DFT results

Compound	Functional	Remark	E_f (vs. Mo(s), CH4(g), NH3(g), H2(g)) [eV]
Mo(N(CH3)2)3 adsorbed on Mo(321)	RPBE//rev-vdW-DF2	the same calculation in rev-vdW-DF2 missed its lab check	6.52